Task: estimate the PBEsol on HSE06 geometries result for substitutional Cu on the Ga site in wurtzite GaN (charge -1, spin 1/2, about Cs symmetry, nucleus: Ga with 4 N at 1.92 to 1.96 Å, 3.17 Å from the atom with the most spin, mean of 3 alike) (remark: not a gapped ground state in this method).
Answer: e²qQ/h for ⁶⁹Ga -9.96 MHz and Voronoi spin population of the atom 0.005 electrons